Simulation summary

[PBEsol] LaRhGa6 (P4/mmm), neutral Rh vacancy, 32-atom cell, from the pure elements: formation enthalpy = 2.36 eV
[PBEsol] Au₂InSn₃ (P-6m2), V_Au⁰ (next to 2 Au and 6 Sn), 36-atom supercell, referenced to the pure elements: formation enthalpy = 0.61 eV
[PET-OMAD-S (machine-learned potential)] CdZn₄S₅ (Cm), Cdᵢ⁰, 30-atom supercell, referenced to the pure elements: formation enthalpy = 3.67 eV
[HSE06] Lu2ScAlO6 (R3), neutral Lu vacancy (site 1 of 2), 40-atom cell, from the pure elements (remark: doubtful: it includes the strain energy of another functional's geometry): formation enthalpy = 15.50 eV
[PET-MAD-S 1.6 (machine-learned potential)] BaNi2SnSb (P4/nmm), neutral Ba vacancy, 30-atom cell, from the pure elements: formation enthalpy = 3.55 eV
[PBEsol] Ba₂Mg₄Sn₃Bi (P-4m2), V_Sn⁰ (5-fold site), 30-atom supercell, referenced to the pure elements: formation enthalpy = 2.35 eV
[PBEsol] Tl₂PtCl₅Br (I4mm), V_Pt⁰, 36-atom supercell, referenced to the pure elements: formation enthalpy = 3.22 eV
[HSE06] SrPdSb (P6₃/mmc), Sr_Sb⁰, 24-atom supercell, referenced to the pure elements (remark: doubtful: it includes the strain energy of another functional's geometry): formation enthalpy = 2.05 eV
[r2SCAN+rVV10] TlMnAsI₆ (P312), Mnᵢ⁰, 27-atom supercell, referenced to the pure elements (remark: doubtful: it includes the strain energy of another functional's geometry): formation enthalpy = -0.65 eV
[r2SCAN] LiF₂H (P6₃/mmc), V_H⁰, 32-atom supercell, referenced to the pure elements: formation enthalpy = 3.97 eV
[HSE06] In₃Al₃P₅As (P1), As_In⁰ (site 1 of 3), 24-atom supercell, referenced to the pure elements (remark: doubtful: it includes the strain energy of another functional's geometry): formation enthalpy = 2.30 eV
[PET-OMAD-S (machine-learned potential)] Ge₅Si₄C (Cm), Siᵢ⁰, 30-atom supercell, referenced to the pure elements: formation enthalpy = -1.07 eV
[OFR2] Sn₂Si₆C₇Ge (Cm), Ge_Sn⁰ (site 1 of 2), 32-atom supercell, referenced to the pure elements (remark: doubtful: it includes the strain energy of another functional's geometry): formation enthalpy = -0.98 eV
[LDA] scheelite-type barium tungstate (I4₁/a), Fᵢ⁰, 24-atom supercell, referenced to the pure elements (remark: doubtful: it includes the strain energy of another functional's geometry): formation enthalpy = -1.25 eV
[r2SCAN+SOC] Y₄As₃Sb (Cmmm), V_Y⁰ (next to 5 As and 1 Sb), 32-atom supercell, referenced to the pure elements (remark: doubtful: it includes the strain energy of another functional's geometry): formation enthalpy = 6.39 eV
[r2SCAN] Ca2AuCu (P4/mmm), neutral Ca vacancy, 32-atom cell, from the pure elements: formation enthalpy = 1.95 eV
[HSE06] Sr₂Au₃Bi (Fmmm), V_Au⁰ (site 2 of 2), 36-atom supercell, referenced to the pure elements (remark: doubtful: it includes the strain energy of another functional's geometry): formation enthalpy = 0.93 eV
[HSE06] Sr2PbO4-type cadmium stannate, V_O⁰ (5-fold site), 28-atom supercell, referenced to the pure elements (remark: doubtful: it includes the strain energy of another functional's geometry): formation enthalpy = 3.62 eV
[rVV10] Si2C3 (Cm), neutral C vacancy (site 3 of 6), 50-atom cell, Si-rich (remark: doubtful: it includes the strain energy of another functional's geometry): formation enthalpy = 3.74 eV
[r2SCAN] Ca₅InSi₂ (Fmmm), Siᵢ⁰, 32-atom supercell, referenced to the pure elements: formation enthalpy = 0.49 eV
[PBEsol] NaAg₃HfS₄ (P-43m), V_Hf⁰, 36-atom supercell, referenced to the pure elements (remark: doubtful): formation enthalpy = 7.75 eV
[HSE06] Sc₂ZrCoCu₂Al₃ (Amm2), Cu_Sc⁰, 36-atom supercell, referenced to the pure elements (remark: doubtful: it includes the strain energy of another functional's geometry): formation enthalpy = 1.78 eV
[HSE06] Ir2BiO6 (P-31m), neutral Bi interstitial, 27-atom cell, from the pure elements (remark: not the ground state; doubtful: it includes the strain energy of another functional's geometry): formation enthalpy = 1.29 eV
[WC] HfCoGe (P4/nmm), V_Ge⁰, 24-atom supercell, referenced to the pure elements (remark: doubtful: it includes the strain energy of another functional's geometry): formation enthalpy = 3.55 eV
[MACE-MPA-0 (machine-learned potential)] CsKNa₂Te₂ (P4mm), Kᵢ⁰, 24-atom supercell, referenced to the pure elements: formation enthalpy = 0.33 eV
[r2SCAN] Ni3InSnS2 (R-3m), neutral In vacancy, 28-atom cell, from the pure elements (remark: doubtful): formation enthalpy = 1.46 eV
[TPSS] Yb3Pt4 (R-3), neutral Pt vacancy (site 2 of 3), 28-atom cell, Yb-rich (remark: doubtful: it includes the strain energy of another functional's geometry): formation enthalpy = -0.39 eV
[PBEsol] Sn₂Ge₁₃Si (Cm), Geᵢ⁰, 32-atom supercell, referenced to the pure elements (remark: doubtful: it relaxed to a cell whose proportions differ from the given one's by over 8%): formation enthalpy = 2.56 eV
[PET-MAD-S 1.6 (machine-learned potential)] Li₂HgHF₆ (C2/m), Liᵢ⁰, 30-atom supercell, referenced to the pure elements: formation enthalpy = -4.94 eV
[PET-OMat-S (machine-learned potential)] platinum disulfide (PtS₂) (Fd-3m), V_S⁰, in the sulfur-rich limit, using a cell of 24 atoms: formation enthalpy = 1.80 eV
[rVV10] GaAl₃As₂Sb₂ (R3m), Ga_Sb⁰ (next to 3 Al and 1 Ga), 32-atom supercell, referenced to the pure elements (remark: doubtful: it includes the strain energy of another functional's geometry): formation enthalpy = 0.96 eV
[HSE06] Sr₂NiGe₂ (C2/m), V_Ni⁰, 30-atom supercell, referenced to the pure elements (remark: doubtful: it includes the strain energy of another functional's geometry): formation enthalpy = 1.10 eV